[Zr(C2H5O2)(OH)3(H2O)](aq), distorted octahedral, singlet, ligand bound by 1 alcohol O and 1 alcohol OH, protonated at coordinated alcohol O; ligand, in any protonation state: ethylene glycol by B3LYP-D4/C-PCM with no outer waters -> O–H bond length of the H with the most positive partial charge 0.971 Å, zero-point energy 356.9 kJ mol⁻¹, coordination number of zirconium 6
H–N bond scission of NH* to H* + N* over the Al/Sc termination of Al3Sc(111) by harmonic transition-state theory on r2SCAN+rVV10//rev-vdW-DF2 (remark: the same calculation in rev-vdW-DF2 missed its lab check on barriers) -> log10 of the forward rate constant in s⁻¹ at 200 °C -5.3, log10 of the forward rate constant in s⁻¹ at 300 °C -2.0, log10 of the forward rate constant in s⁻¹ at 400 °C 0.2, log10 of the reverse rate constant in s⁻¹ at 300 °C, per site at unit coverages 1.3
interstitial H near the interface of amorphous ZrO2 on amorphous Al2O3, 2.8 Å into the amorphous ZrO2 from interface 1, bonded to 1 O at charge +1, bonded to 2 Zr at charge -1 by HSE06 hybrid DFT (remark: one site in one model; the H stays a proton, with its electrons on the stack's own atoms; this method missed its lab check) -> A_iso(91Zr) of the atom with the highest spin population, q = 0 57.3 MHz
a-InZnO (In:Zn = 1:5), Zn atom (bonded to 5 O; to 4 O without the defect; 3.55 Å from the defect) at an O vacancy (charge 0; the missing O was bonded to 4 Zn; nearest metals Zn at 1.7 Å, Zn at 1.9 Å, Zn at 2.1 Å, Zn at 2.8 Å and Zn at 2.9 Å) by LAK on r2SCAN geometries (remark: such values missed their lab check; a learned potential made the glass; it may ionize in a larger cell) -> QCC C_Q for Zn-67 17.5 MHz
Ru3Al2B2 (space group Cmmm), r2SCAN structure, axes c < a < b by HSE06 hybrid DFT -> average Fermi velocity 6.78 ×10⁵ m/s
a-InGaO (In:Ga = 1:1), O atom (neighbours In at 2.09 Å (which has 6 O), In at 2.10 Å (6 O), In at 2.13 Å (5 O)), defect-free, quenched sample 3, 1 eV broadening, energy scale calibrated to ZnO's measured peak by r2SCAN with half a core hole (remark: not checked against measurements; a learned potential made the glass) -> X-ray absorption cross-section σ at O K-edge peak 1 of 2 1.27 Mb, σ_abs at O K-edge peak 2 of 2 1.00 Mb
amorphous indium gallium zinc oxide with an atomic ratio of In:Ga:Zn = 1:1:4, O atom (bonded to 1 In and 2 Zn at 1.97 to 2.05 Å), defect-free, quenched sample 1 by r2SCAN meta-GGA (remark: such values missed their lab check; a learned potential made the glass) -> ¹⁷O C_Q 6.10 MHz, quadrupolar asymmetry parameter ηQ 0.62
Zn(C2H5)F* dissociation to Zn(C2H5)* + F* at the (0001) surface of ruthenium by r2SCAN+rVV10//rev-vdW-DF2 (remark: this method puts whole depositions too far uphill) -> reaction energy with each species adsorbed separately 0.00 eV
wurtzite Al0.75Sc0.25N with Be on 12.5% of the cation sites and compensating vacancies on 4.17% of the N sites, stress-free, one quasi-random Al30Sc12Be6N46 cell by r2SCAN+rVV10 -> basal-plane static dielectric constant at fixed strain 9.58, static dielectric tensor component ε33 at fixed strain 15.23
the reaction SiOC(CF3)(CHC(CF3)(O))* → hfac* + Si* on Ir(211), hfac: hexafluoroacetylacetonate by rev-vdW-DF2 (remark: this method missed its lab check) -> activation energy from the adsorbed reactant 1.22 eV
MoPt2 (space group Immm), (101) top surface, current in that plane and perpendicular to [010], single crystal with fully diffuse surfaces by PBEsol + a Boltzmann size-effect model (remark: not checked against measurements; its bulk resistivity comes from a calculation that missed its lab check; the lattice has imaginary phonons at 295 K in one or more functionals) -> ρ_film (5 nm, 295 K) 41.1 μΩ cm, ρ_film (10 nm, 295 K) 32.0 μΩ cm, ρ_film (20 nm, 295 K) 27.5 μΩ cm
amorphous In-Ga-Zn oxide (In:Ga:Zn = 1:2:1), O atom (neighbours Ga at 1.81 Å (which has 4 O), Ga at 1.89 Å (5 O), Zn at 2.07 Å (5 O), Zn at 2.43 Å (5 O); 2.55 Å from the defect) at an O vacancy holding one H (charge -1; as H on metal; the missing O was bonded to 1 In, 2 Ga and 1 Zn; nearest metals Ga at 1.6 Å, In at 1.8 Å, Ga at 2.1 Å, Zn at 2.6 Å and Zn at 3.6 Å) by r2SCAN meta-GGA (remark: not checked against measurements; a learned potential made the glass; metals trap two of the electrons, and in HSE06 such forms are almost never as stable as charge +1; without the cell's charged background, about 0.2 eV higher per unit of positive charge; with the core hole its sign may differ) -> initial-state O 1s core-level binding energy shift relative to the O average in the defect-free film -0.75 eV, O 1s binding energy shift without final-state effects, relative to the same atom in the absence of the defect -0.53 eV
Pca2_1 ZrO2:(Gd,Ge) with 6.25% Gd and 3.12% Ge on the cation sublattice and 1.56% charge-compensating V_O on the O sublattice, stress-free, one quasi-random Zr29Gd2GeO63 cell by DFT-LDA -> mean strain-clamped static permittivity, electronic plus ionic 28.0, κ along the long axis a (static, fixed strain) 22.1, εb at fixed strain (static) 28.1, κ along the polar axis c (static, fixed strain) 33.6
polar orthorhombic (Pca21) HfO2 with La on 18.8% of the cation sites and compensating vacancies on 4.69% of the O sites, stress-free, one quasi-random Hf26La6O61 cell by r2SCAN+rVV10 (remark: the polar phase is strongly distorted) -> average transverse effective charge Z*T of La 4.23 e, average transverse effective charge Z*T of Hf 5.13 e, average transverse effective charge Z*T of O -2.60 e
a-GaZnO (Ga:Zn = 1:2), O atom (neighbours Ga at 1.87 Å (which has 4 O), Ga at 1.89 Å (4 O), Zn at 2.01 Å (3 O); 2.61 Å from the defect) at an O vacancy (charge +1; the missing O was bonded to 4 Zn; nearest metals Zn at 1.8 Å, Zn at 2.4 Å, Zn at 2.5 Å, Zn at 2.5 Å and Ga at 3.2 Å) by HSE06 on r2SCAN geometries (remark: not checked against measurements; a learned potential made the glass; this form is never the stable one in HSE06) -> one-third of the trace of the ¹⁷O hyperfine tensor -82.6 MHz, ¹⁷O hyperfine principal value (smallest in magnitude) -75.0 MHz, principal value of A(¹⁷O) with the second-largest magnitude -75.3 MHz, ¹⁷O HFC tensor principal value of greatest magnitude -97.5 MHz
reaction Ti(NH2)CpCl3* → Ti(NH2)CpCl2* + Cl* on N/Ti-terminated TiN(100) by rev-vdW-DF2 (remark: this method puts whole depositions too far uphill) -> reaction energy with each species adsorbed separately -0.13 eV
a-GaZnO (Ga:Zn = 2:1), Ga atom (neighbours O at 1.83, 1.88 and 1.90 Å; H at 1.54 Å; nearest metal Ga at 2.94 Å; 1.54 Å from the defect) at an O vacancy holding one H (charge 0; as H on metal; the missing O was bonded to 2 Ga and 1 Zn; nearest metals Ga at 1.8 Å, Ga at 2.1 Å, Zn at 2.4 Å, Ga at 3.6 Å and Ga at 3.6 Å) by LAK on r2SCAN geometries (remark: a learned potential made the glass; it may ionize in a larger cell; this form is never the stable one in HSE06) -> s-orbital spin population in the atom's PAW sphere 0.009 electrons, p contribution to the atom's net spin in its projector augmented-wave (PAW) sphere 0.012 electrons, spin-up minus spin-down d occupation in the atom's PAW sphere 0.004 electrons
adsorbed Mo(C6H6)2 on tetragonal MoSi2(112) (Si termination, Si precoverage 15.7 nm⁻²), 1.65 nm² cell by optB88-vdW//rev-vdW-DF2 (remark: the same calculation in rev-vdW-DF2 missed its lab check on clean surfaces; the search may have missed a lower arrangement of the layer; the layer is metastable) -> surface binding energy of the adsorbate, Eb (negative if bound) -1.28 eV, change in adsorption energy relative to the clean surface (positive = weaker binding) -0.10 eV
dried a-SiO2 with strained, exposed Si atoms and 1.4 free OH groups per nm², C atom (in C3H9HfO3; bonded to 3 H and O; C-O 1.40 Å; one of 2 alike) of reacted Hf(OMe)4 (split into C3H9HfO3 (on O and Si) and CH3O (on Si)), coverage 0.69 per nm² by r2SCAN on r2SCAN+rVV10 geometries (remark: one small patch, and a learned potential made the glass; the surface is metastable, as it has a lower form; other products may be lower) -> ground-state Bader charge of C 0.47 e, q_Bader(C) with the core hole (hole charge included) -0.53 e, gain in QTAIM electron population of the adsorbate due to the core hole (exaggerates the charge transfer) 0.13, max–min spread in initial-state C 1s chemical shifts among like atoms 0.15 eV
acetylacetone (enol) adsorbed on hydroxylated anatase TiO2(001), with 4.7 terminal OH per nm², coverage 0.78 per nm², intact by r2SCAN+rVV10 (remark: not checked against measurements; the real surface's reconstruction is left out) -> adsorption energy, negative when adsorption is favourable -1.05 eV
Ti5Al2C3 (space group R-3m), r2SCAN structure by r2SCAN + Boltzmann transport with a constant mean free path (remark: not checked against measurements) -> transverse ordinary magnetoresistance Δρ/ρ0 (three-axis mean, B × mean free path = 100 T·nm) 3.0 %, transverse ordinary magnetoresistance Δρ/ρ0 (three-axis mean, B × mean free path = 1000 T·nm) 92 %, longitudinal orbital magnetoresistance Δρ/ρ at Bℓ = 100 T nm, averaged over three axes 1.5 %, longitudinal orbital magnetoresistance Δρ/ρ at Bℓ = 1000 T nm, averaged over three axes 20 %
3C-SiC (F-43m) containing 3.0×10²¹ cm⁻³ of substitutional P_Si (6.25% of the Si sublattice), periodic array of neutral dopants, at the undoped r2SCAN lattice, no spin-orbit coupling by HSE06 on r2SCAN geometries (remark: not checked against measurements) -> Fermi energy above the conduction band edge for jellium doping of the pure host to the same electron density 1.017 eV
amorphous Ta2O5 with 4.7 OH per nm², reaction HfCpCl3 → Hf(C5H5)Cl2* + Cl* (HfCpCl3 = trichloro(cyclopentadienyl)hafnium), 1.27 nm² cell by HSE06-D3(BJ)//r2SCAN+rVV10 (remark: r2SCAN+rVV10 missed its lab check on barriers; one patch of a glass that a learned potential made; the saddle may be that of another motion; the slab has a lower form) -> apparent activation energy relative to the separated reactants -1.31 eV
amorphous InGaZnO4 (cooled at 270 K/ps), O atom (neighbours Ga at 1.89 Å (which has 4 O), Zn at 2.06 Å (4 O), In at 2.27 Å (4 O), In at 2.45 Å (5 O); 2.45 Å from the defect) at an O vacancy (charge +1; the missing O was bonded to 3 In and 1 Ga; nearest metals In at 1.5 Å, In at 2.1 Å, In at 2.4 Å, Ga at 2.8 Å and In at 3.6 Å) by HSE06 on r2SCAN geometries (remark: a learned potential made the glass; this form is never the stable one in HSE06) -> s-orbital spin population in the atom's PAW sphere 0.007 electrons, p contribution to the atom's net spin in its projector augmented-wave (PAW) sphere 0.031 electrons
CH4* on Al/Rh-terminated RhAl(110) by rev-vdW-DF2 (remark: this method missed its lab check) -> surface binding energy of the adsorbate, Eb (negative if bound) -0.12 eV
(11-23) twin grain boundary in WC-structured TaN by PBEsol + Landauer transport (remark: the same calculation in r2SCAN missed its lab check on pure metals' clean boundaries; sensitive to the cell, as the crystal has few channels) -> AR_↑ 54.4 fΩ m², RA of the spin-down channel alone 60.2 fΩ m²
first transition state in the aqueous cleavage of the Si-O bond of Si(OH)2-O in the ring Si(OH)2O(SiH2O)4 (a cluster model of SiO2) by OH⁻, 3 further explicit waters, etchant at 1 mol/L, associative path; at this point: Si-O forms and H transfer by B3LYP-D4/C-PCM -> Si–O(leaving group) distance 1.644 Å, imaginary-mode frequency νi (magnitude) 197 cm^-1, incipient Si–O bond length 2.381 Å, bond angle between the attacking and departing groups 85 deg
unmodified molybdenum (110), ordered monolayer of the thiol C11H22S (R-SH → RS* + ½ H2, R = undec-10-enyl), 4.77 molecules per nm², 1 per cell by rev-vdW-DF2 (remark: not checked against measurements) -> ΔE_rxn per molecule (vs uncoated surface + gas, negative if favourable) -3.30 eV, monolayer formation energy per unit area from the uncoated surface and the gas (negative if favourable) -15.7 eV/nm², bare-substrate work function 4.83 eV
an isolated pair of neutral Ni and Br atoms, lowest electronic state found, head-on collision, by centre-of-mass energy by scalar-relativistic CCSD(T) (remark: not checked against measurements) -> minimum approach distance at an energy of 1 eV 1.651 Å, minimum approach distance at an energy of 3 eV 1.582 Å, minimum approach distance at an energy of 10 eV 1.436 Å, minimum approach distance at an energy of 30 eV 1.240 Å, minimum approach distance at an energy of 100 eV 0.998 Å, minimum approach distance at an energy of 300 eV 0.795 Å
H-terminated Si(110), reaction AsH3(g) + H* → AsH2* + H2(g) (exchange with a surface group; the two bonds swap partners) at a surface Si atom, 1.25 nm² cell by transition-state theory on rev-vdW-DF2//r2SCAN+rVV10 (remark: not checked against measurements) -> log rate (base 10, s⁻¹ per free site) with the gas at 1 Torr as the initial state, at 400 °C -10.3, log rate (base 10, s⁻¹ per free site) with the gas at 1 Torr as the initial state, at 600 °C -7.2, log rate (base 10, s⁻¹ per free site) with the gas at 1 Torr as the initial state, at 800 °C -5.2, log rate (base 10, s⁻¹ per free site) with the gas at 1 Torr as the initial state, at 1000 °C -3.8
the gas-phase reaction SnCl3(NHMe) → SnHCl3 + HN=CH2 by CCSD(T)//PBE0-D3(BJ) (remark: not checked against measurements) -> reaction enthalpy at 298 K 109.0 kJ mol⁻¹
4H-SiC (space group P63mc), Ga on Si's site next to a vacancy of Si, in the lowest form on its migration path by DFT (PBEsol) (remark: a rival form or path lies close; the pair may not be bound; the supercell may bias an open shell's anisotropy; not checked against measurements) -> minimum principal component of the elastic dipole tensor, charge state -1, Fermi level at the valence band maximum (positive for expansion) -20.9 eV, elastic dipole P_mid (intermediate eigenvalue, positive for outward expansion of the crystal), charge -1, EF = VBM -6.9 eV, highest principal component of the elastic dipole tensor, P_max (charge state -1, Fermi level at the valence band maximum, positive for expansion of the host) 5.0 eV